First-principles data

A neutral N interstitial in Ta5WMo6 (space group Immm) (24-atom cell) was studied in r2SCAN, where its D(E) averaged from about 0.4 eV below to about 0.4 eV above EF equals 0.535 states/eV per atom.

Within HISS, a neutral vanadium vacancy (site 1 of 2) in V2Nb3TaC3 (space group P3m1, No. 156) (36 atoms per supercell) is found to have a D(E) averaged from about 0.4 eV below to about 0.4 eV above EF of 0.278 states/eV per atom.

Within rev-vdW-DF2, Sb substituting for Sn in CrSnO2 (space group P63/mmc) (1 in 8) is found to have a D(E) averaged from about 0.4 eV below to about 0.4 eV above EF of 0.155 states/eV per atom, a spin polarization near EF of 27.59 %, a cell spin magnetic moment of 23.67 μ_B and a largest single-site spin moment (m_max) of 2.870 μ_B.

A vanadium-for-Co substitution in Co2B (space group I4/mcm, No. 140) (6.25% V-doped) was studied in OFR2, where its D(E) averaged from about 0.4 eV below to about 0.4 eV above EF equals 0.896 states/eV per atom, its spin polarization near EF equals -43.34 %, its cell spin magnetic moment equals 14.99 μ_B and its largest single-site spin moment (m_max) equals 1.339 μ_B.

Neutral interstitial Sc in Sn2Sc6N (space group Fm-3m, No. 225) (36 atoms per supercell) was studied in PBEsol, where its D(E) averaged from about 0.4 eV below to about 0.4 eV above EF equals 1.000 states/eV per atom.

A neutral Se vacancy in MoTiSeTe3 (space group P-1, No. 2) (24 atoms per supercell) was studied in HSE06 (remark: doubtful: the average over energy may be far from the value at the Fermi level itself, and can even change the other way), where its D(E) averaged from about 0.4 eV below to about 0.4 eV above EF equals 0.279 states/eV per atom.

Within r²SCAN+rVV10, neutral antisite Ga on the Fe sublattice (site 1 of 2) in Ga5Co8Fe3 (space group R-3m, No. 166) (48 atoms per supercell) is found to have a D(E) averaged from about 0.4 eV below to about 0.4 eV above EF of 0.525 states/eV per atom, a spin polarization near EF of -18.77 %, a cell spin magnetic moment of 45.28 μ_B and a largest single-site spin moment (m_max) of 2.996 μ_B.

Within r2SCAN, neutral antisite Mn on the Si sublattice in Al3MnZr3Si2 (space group P-62m, No. 189) (27 atoms per supercell) is found to have a D(E) averaged from about 0.4 eV below to about 0.4 eV above EF of 0.623 states/eV per atom.

Within r2SCAN, a Ta-for-Zr substitution in W4NbZr (space group F-43m, No. 216) (substituted fraction x = 1/4) is found to have a D(E) averaged from about 0.4 eV below to about 0.4 eV above EF of 0.624 states/eV per atom.

An In-for-Ta substitution (site 1 of 2) in IrTa (space group Pmma, No. 51) (substituted fraction x = 1/12) was studied in r2SCAN, where its D(E) averaged from about 0.4 eV below to about 0.4 eV above EF equals 0.693 states/eV per atom.

Within PBEsol, neutral antisite Nb on the Ni sublattice (site 1 of 2) in Ni2Nb (space group P63/mmc, No. 194) (36 atoms per supercell) is found to have a D(E) averaged from about 0.4 eV below to about 0.4 eV above EF of 1.248 states/eV per atom.

Within rVV10, InFe4Ti (space group F-43m, No. 216) (remark: doubtful) is found to have a D(E) averaged from about 0.4 eV below to about 0.4 eV above EF of 0.813 states/eV per atom, a spin polarization near EF of -6.78 % and a largest single-site spin moment (m_max) of 1.828 μ_B.

A Ge-for-Al substitution in AlAg3La (space group I4mm, No. 107) (substituted fraction x = 1/5) was studied in r2SCAN, where its D(E) averaged from about 0.4 eV below to about 0.4 eV above EF equals 0.601 states/eV per atom.

NbHf5N6 (space group R32, No. 155) was studied in r²SCAN+SOC, where its D(E) averaged from about 0.4 eV below to about 0.4 eV above EF equals 0.273 states/eV per atom.

Within WC, a Nb-for-Al substitution in Heusler AlCo2Ti (space group Fm-3m, No. 225) (25% Nb-doped) is found to have a D(E) averaged from about 0.4 eV below to about 0.4 eV above EF of 0.830 states/eV per atom, a spin polarization near EF of 24.11 %, a cell spin magnetic moment of 5.523 μ_B and a largest single-site spin moment (m_max) of 0.796 μ_B.

A Bi-for-Ge substitution in Sc2Ge (space group P4/nmm, No. 129) (substituted fraction x = 1/8) was studied in HSE06, where its D(E) averaged from about 0.4 eV below to about 0.4 eV above EF equals 0.429 states/eV per atom.

Within HSE06, a Zr-for-La substitution in Pt2YLa (space group Amm2, No. 38) (substituted fraction x = 1/6) is found to have a D(E) averaged from about 0.4 eV below to about 0.4 eV above EF of 0.553 states/eV per atom.

A Cd-for-Mg substitution in Sn3Mg4Ca (space group P4/mmm, No. 123) (6.25% Cd-doped) was studied in r²SCAN+SOC, where its D(E) averaged from about 0.4 eV below to about 0.4 eV above EF equals 0.202 states/eV per atom.

Neutral antisite Sn on the In sublattice (site 1 of 2) in SnIn2Ba5 (space group Fmmm, No. 69) (32 atoms per supercell) was studied in HSE06, where its D(E) averaged from about 0.4 eV below to about 0.4 eV above EF equals 0.769 states/eV per atom.

Ga substituting for Ge in LaGe (space group Pnma) (12.5% Ga) was studied in HSE06, where its D(E) averaged from about 0.4 eV below to about 0.4 eV above EF equals 0.630 states/eV per atom.

A Mg-for-Cu substitution in SnHgCu2S2Te2 (space group C2, No. 5) (substituted fraction x = 1/8) was studied in r2SCAN, where its D(E) averaged from about 0.4 eV below to about 0.4 eV above EF equals 0.213 states/eV per atom.

A neutral Ca vacancy (13-fold site) in Bi3Ca9N2 (space group P-3m1, No. 164) (28 atoms per supercell) was studied in SCAN+rVV10, where its D(E) averaged from about 0.4 eV below to about 0.4 eV above EF equals 0.138 states/eV per atom.

An In-for-Zn substitution (5-fold site) in Zn3PtBa (space group I4mm, No. 107) (substituted fraction x = 1/15) was studied in PBEsol, where its D(E) averaged from about 0.4 eV below to about 0.4 eV above EF equals 0.489 states/eV per atom.

Within r2SCAN, Mn substituting for Pd in HfPdCuIn (space group F-43m) (1 in 8) is found to have a D(E) averaged from about 0.4 eV below to about 0.4 eV above EF of 0.428 states/eV per atom, a spin polarization near EF of -16.31 %, a cell spin magnetic moment of 3.186 μ_B and a largest single-site spin moment (m_max) of 3.482 μ_B.

A neutral H interstitial in La2ScPdO6 (space group C2/m) (30-atom cell) was studied in HSE06 (remark: doubtful: the average over energy may be far from the value at the Fermi level itself, and can even change the other way), where its D(E) averaged from about 0.4 eV below to about 0.4 eV above EF equals 0.160 states/eV per atom.

AlIn2Zr3 (space group P4/mmm, No. 123) was studied in HISS, where its D(E) averaged from about 0.4 eV below to about 0.4 eV above EF equals 0.498 states/eV per atom.

Within r²SCAN+SOC, Sn4AuAg9 (space group P1, No. 1) (dopant pair: middle) is found to have a D(E) averaged from about 0.4 eV below to about 0.4 eV above EF of 0.297 states/eV per atom.

La5GaAl2 (space group I4/mcm) was studied in r2SCAN, where its D(E) averaged from about 0.4 eV below to about 0.4 eV above EF equals 0.969 states/eV per atom.

Within HISS, a neutral Ir vacancy in Ga3IrTa2 (space group P63/mmc, No. 194) (36 atoms per supercell) (remark: doubtful: the average over energy may be far from the value at the Fermi level itself, and can even change the other way) is found to have a D(E) averaged from about 0.4 eV below to about 0.4 eV above EF of 0.386 states/eV per atom.

A neutral Au vacancy in AgAu2RhMg4 (space group R-3m, No. 166) (32 atoms per supercell) was studied in TPSS, where its D(E) averaged from about 0.4 eV below to about 0.4 eV above EF equals 0.349 states/eV per atom.

Within mBEEF, PdTa3 (space group Pm-3n, No. 223) (remark: doubtful: the average over energy may be far from the value at the Fermi level itself, and can even change the other way) is found to have a D(E) averaged from about 0.4 eV below to about 0.4 eV above EF of 0.949 states/eV per atom.

inverse perovskite InLa3O was studied in vdW-DF3-opt2, where its D(E) averaged from about 0.4 eV below to about 0.4 eV above EF equals 0.688 states/eV per atom.